DFT results

HSE06 (relaxed in HSE06) run on fluorine substituting for oxygen in amorphous InGaZnO4 with a low density of 5.24 g/cm³, oxygen site, original nearest neighbors: Ga 1.82 Å, Zn 1.90 Å, In 2.11 Å (remark: a learned potential made the glass; not checked against measurements; one site in one model) finished: reaction energy ΔE for V_O (charge 0) + ½F2 → filled site (charge +1) with EF at the conduction band minimum (negative if favourable) = -4.04 eV, reaction energy ΔE for V_O (charge +2) + ½F2 → filled site (charge +1) with EF at the conduction band minimum (negative if favourable) = -5.07 eV
HISS run on Cl_O in amorphous In-Ga-Zn-O (In:Ga:Zn = 5:1:6), threefold O site in the pristine host, with Ga at 1.84 Å and In at 2.06 and 2.16 Å (remark: a learned potential made the glass; not checked against measurements; one site in one model) finished: reaction energy ΔE for V_O (charge 0) + ½Cl2 → filled site (charge +1) with EF at the conduction band minimum (negative if favourable) = -0.71 eV, reaction energy ΔE for V_O (charge +2) + ½Cl2 → filled site (charge +1) with EF at the conduction band minimum (negative if favourable) = -2.18 eV
DD-PBE0 run on F_O in amorphous In-Ga-Zn-O (In:Ga:Zn = 1:3:6), site: O, original coordination: 4 Zn (1.93, 1.98, 2.00, 2.11 Å) (remark: a learned potential made the glass; not checked against measurements; one site in one model) finished: reaction energy ΔE for V_O (charge 0) + ½F2 → filled site (charge +1) with EF at the conduction band minimum (negative if favourable) = -3.87 eV, reaction energy ΔE for V_O (charge +2) + ½F2 → filled site (charge +1) with EF at the conduction band minimum (negative if favourable) = -5.89 eV
r2SCAN meta-GGA run on F_O in amorphous In-Ga-Zn-O (In:Ga:Zn = 2:1:2), on O site, pre-defect bond distances 2.01 Å to Zn and 2.08/2.19/2.24 Å to In (remark: a learned potential made the glass; not checked against measurements; one site in one model) finished: reaction energy ΔE for V_O (charge 0) + ½F2 → filled site (charge +1) with EF at the conduction band minimum (negative if favourable) = -4.56 eV, reaction energy ΔE for V_O (charge +2) + ½F2 → filled site (charge +1) with EF at the conduction band minimum (negative if favourable) = -5.39 eV
HISS run on Cl_O in amorphous In-Ga-Zn-O (In:Ga:Zn = 3:1:1), on O site, pre-defect bond distances 2.07 Å to Zn and 2.12/2.16/2.22 Å to In (remark: a learned potential made the glass; not checked against measurements; one site in one model) finished: reaction energy ΔE for V_O (charge 0) + ½Cl2 → filled site (charge +1) with EF at the conduction band minimum (negative if favourable) = -1.83 eV, reaction energy ΔE for V_O (charge +2) + ½Cl2 → filled site (charge +1) with EF at the conduction band minimum (negative if favourable) = -2.46 eV
r2SCAN meta-GGA run on O-site N in amorphous In-Zn mixed oxide ([In]:[Zn] = 1:1), where the host O atom was bonded to Zn at 1.93, 1.95 and 2.18 Å and to In at 2.05 Å (remark: a learned potential made the glass; not checked against measurements, and a related check on crystals missed; one site in one model; in a larger cell the conduction band may take its electrons) finished: reaction energy ΔE for V_O (charge 0) + ½N2 → filled site (charge -1) with EF at the conduction band minimum (negative if favourable) = 1.40 eV, reaction energy ΔE for V_O (charge +2) + ½N2 → filled site (charge -1) with EF at the conduction band minimum (negative if favourable) = 2.15 eV
r2SCAN meta-GGA run on O-site Cl in amorphous In-Ga mixed oxide ([In]:[Ga] = 3:1), O site originally coordinated by two Ga at 1.89 and 1.98 Å and two In at 2.15 and 2.45 Å (remark: a learned potential made the glass; not checked against measurements; one site in one model) finished: reaction energy ΔE for V_O (charge 0) + ½Cl2 → filled site (charge +1) with EF at the conduction band minimum (negative if favourable) = -2.31 eV, reaction energy ΔE for V_O (charge +2) + ½Cl2 → filled site (charge +1) with EF at the conduction band minimum (negative if favourable) = -0.42 eV
HISS run on O-site N in amorphous In-Zn mixed oxide ([In]:[Zn] = 1:2), at the oxygen site whose three bonds to zinc measured 1.86, 1.90 and 1.90 Å before defect formation (remark: a learned potential made the glass; not checked against measurements, and a related check on crystals missed; one site in one model) finished: reaction energy ΔE for V_O (charge 0) + ½N2 → filled site (charge -1) with EF at the conduction band minimum (negative if favourable) = 0.80 eV, reaction energy ΔE for V_O (charge +2) + ½N2 → filled site (charge -1) with EF at the conduction band minimum (negative if favourable) = -0.27 eV
HSE06 (relaxed in HSE06) run on Cl_O in amorphous In-Ga-Zn-O (In:Ga:Zn = 10:1:1), O site originally coordinated by Zn (1.97 Å), two In (2.13 and 2.21 Å) and Ga (2.15 Å) (remark: a learned potential made the glass; not checked against measurements; one site in one model) finished: reaction energy ΔE for V_O (charge +2) + ½Cl2 → filled site (charge +1) with EF at the conduction band minimum (negative if favourable) = -1.35 eV
DD-PBE0 run on Cl on O's site in amorphous In-Ga-Zn oxide (In:Ga:Zn = 1:2:1), at an O site originally bonded to Ga at 1.85 Å, Zn at 1.94 Å, In at 2.27 Å (remark: a learned potential made the glass; not checked against measurements; one site in one model) finished: reaction energy ΔE for V_O (charge 0) + ½Cl2 → filled site (charge +1) with EF at the conduction band minimum (negative if favourable) = -1.80 eV, reaction energy ΔE for V_O (charge +2) + ½Cl2 → filled site (charge +1) with EF at the conduction band minimum (negative if favourable) = -3.82 eV
HSE06 hybrid DFT run on N_O in amorphous In-Ga-Zn-O (In:Ga:Zn = 2:1:1), in place of an O atom that had two Ga neighbors at 1.83 and 1.88 Å and one In neighbor at 2.12 Å (remark: a learned potential made the glass; not checked against measurements, and a related check on crystals missed; one site in one model) finished: reaction energy ΔE for V_O (charge 0) + ½N2 → filled site (charge -1) with EF at the conduction band minimum (negative if favourable) = 0.08 eV, reaction energy ΔE for V_O (charge +2) + ½N2 → filled site (charge -1) with EF at the conduction band minimum (negative if favourable) = 0.66 eV
DD-PBE0 run on Cl on O's site in amorphous In-Ga-Zn oxide (In:Ga:Zn = 3:2:1), at an O site originally bonded to Ga at 1.88 Å, Ga at 1.89 Å, In at 2.25 Å, In at 2.29 Å (remark: a learned potential made the glass; not checked against measurements; one site in one model) finished: reaction energy ΔE for V_O (charge 0) + ½Cl2 → filled site (charge +1) with EF at the conduction band minimum (negative if favourable) = -0.61 eV, reaction energy ΔE for V_O (charge +2) + ½Cl2 → filled site (charge +1) with EF at the conduction band minimum (negative if favourable) = -1.76 eV
HSE06 (relaxed in HSE06) run on Cl_O in amorphous In-Ga-Zn-O (In:Ga:Zn = 1:1:2), O site coordinated by two In (2.04, 2.17 Å) and two Zn (2.07, 2.10 Å) in the pristine host (remark: a learned potential made the glass; not checked against measurements; one site in one model; includes a lasting rearrangement of the glass) finished: reaction energy ΔE for V_O (charge 0) + ½Cl2 → filled site (charge +1) with EF at the conduction band minimum (negative if favourable) = -1.82 eV, reaction energy ΔE for V_O (charge +2) + ½Cl2 → filled site (charge +1) with EF at the conduction band minimum (negative if favourable) = -3.21 eV
HSE06 (relaxed in HSE06) run on O-site Cl in amorphous Ga-Zn mixed oxide ([Ga]:[Zn] = 1:5), in place of an O atom that had two Ga neighbors at 1.82 and 1.84 Å and one Zn neighbor at 1.98 Å (remark: a learned potential made the glass; not checked against measurements; one site in one model) finished: reaction energy ΔE for V_O (charge 0) + ½Cl2 → filled site (charge +1) with EF at the conduction band minimum (negative if favourable) = -1.57 eV, reaction energy ΔE for V_O (charge +2) + ½Cl2 → filled site (charge +1) with EF at the conduction band minimum (negative if favourable) = -1.87 eV
DD-PBE0 run on O-site Cl in amorphous In-Zn mixed oxide ([In]:[Zn] = 1:3), O site originally coordinated by two Zn at 1.92 and 2.15 Å and two In at 2.17 and 2.43 Å (remark: a learned potential made the glass; not checked against measurements; one site in one model) finished: reaction energy ΔE for V_O (charge 0) + ½Cl2 → filled site (charge +1) with EF at the conduction band minimum (negative if favourable) = -1.38 eV, reaction energy ΔE for V_O (charge +2) + ½Cl2 → filled site (charge +1) with EF at the conduction band minimum (negative if favourable) = -1.86 eV
DD-PBE0 run on O-site F in amorphous In-Ga mixed oxide ([In]:[Ga] = 1:1), in place of an O atom that had two Ga neighbors at 1.84 and 1.85 Å and one In neighbor at 2.18 Å (remark: a learned potential made the glass; not checked against measurements; one site in one model) finished: reaction energy ΔE for V_O (charge 0) + ½F2 → filled site (charge +1) with EF at the conduction band minimum (negative if favourable) = -3.72 eV, reaction energy ΔE for V_O (charge +2) + ½F2 → filled site (charge +1) with EF at the conduction band minimum (negative if favourable) = -5.23 eV